DFT results

A neutral Cu interstitial in KNaTiF6 in P312 (27-atom cell) was studied in HLE16, where its net spin magnetization integrated over the cell equals 1 Bohr magnetons and its largest local spin magnetic moment μ<sub>spin</sub> equals 0.541 Bohr magnetons.
A P-on-O substitution (6-fold site) in orthorhombic La<sub>2</sub>CoO<sub>4</sub> (1 out of 16) was studied in PBEsol (remark: doubtful), where its net spin magnetization integrated over the cell equals 6.523 Bohr magnetons.
Within r²SCAN, a Hg-on-Ag substitution in chalcopyrite silver aluminum telluride (1 out of 8) (remark: doubtful) is found to have a net spin magnetization integrated over the cell of 0.500 Bohr magnetons and a largest local spin magnetic moment μ<sub>spin</sub> of 0.139 Bohr magnetons.
Within r²SCAN, a Se-on-Cl substitution in rhombohedral CsO<sub>3</sub>Cl in R3m, rhombohedral (1 out of 7) is found to have a net spin magnetization integrated over the cell of 1 Bohr magnetons and a largest local spin magnetic moment μ<sub>spin</sub> of 0.207 Bohr magnetons.
A Ru-on-Fe substitution in tetragonal Sr<sub>2</sub>FeO<sub>3</sub>F in I4mm, tetragonal (1 out of 4) was studied in r²SCAN+rVV10, where its net spin magnetization integrated over the cell equals 4 Bohr magnetons and its largest local spin magnetic moment μ<sub>spin</sub> equals 3.795 Bohr magnetons.
A Nb-on-Zr substitution in a sheet of ordered Zr<sub>0.5</sub>Ti<sub>0.5</sub>I<sub>2</sub> (1 out of 6) was studied in PBEsol, where its net spin magnetization integrated over the cell equals 1 Bohr magnetons and its largest local spin magnetic moment μ<sub>spin</sub> equals 0.280 Bohr magnetons.
A S-on-I substitution in tetragonal RbKBrI in P4/mmm, tetragonal (1 out of 8) was studied in LDA, where its net spin magnetization integrated over the cell equals 1 Bohr magnetons and its largest local spin magnetic moment μ<sub>spin</sub> equals 0.824 Bohr magnetons.
Within mTASK, a Re-on-Ni substitution in hexagonal perovskite barium nickelate (1 out of 6) is found to have a net spin magnetization integrated over the cell of 3 Bohr magnetons and a largest local spin magnetic moment μ<sub>spin</sub> of 1.233 Bohr magnetons.
Within WC, V substituting for Si in 3C-SiC in F-43m (1 in 27) is found to have a net spin magnetization integrated over the cell of 0.993 Bohr magnetons and a largest local spin magnetic moment μ<sub>spin</sub> of 0.814 Bohr magnetons.
Within v2-sregTM, a P-on-S substitution (site 4 of 4) in triclinic MnSb<sub>2</sub>S<sub>4</sub> in P-1, triclinic (1 out of 16) (remark: not the ground state; doubtful: the moment doesn't fit the electron count, so bands are partly filled on this k-mesh) is found to have a net spin magnetization integrated over the cell of 18.86 Bohr magnetons and a largest local spin magnetic moment μ<sub>spin</sub> of 4.286 Bohr magnetons.
Within r²SCAN+D3(BJ)-ATM, Ge substituting for Ga (site 3 of 5) in Ga5Al2P3Sb4 in Cm (1 in 15) (remark: doubtful) is found to have a net spin magnetization integrated over the cell of 0.375 Bohr magnetons and a largest local spin magnetic moment μ<sub>spin</sub> of 0.046 Bohr magnetons.
Within HISS, a neutral Cu vacancy defect in tetragonal LaCu<sub>2</sub>F<sub>8</sub> in I422, tetragonal (supercell of 33 atoms) is found to have a net spin magnetization integrated over the cell of 0.000 Bohr magnetons and a largest local spin magnetic moment μ<sub>spin</sub> of 0.051 Bohr magnetons.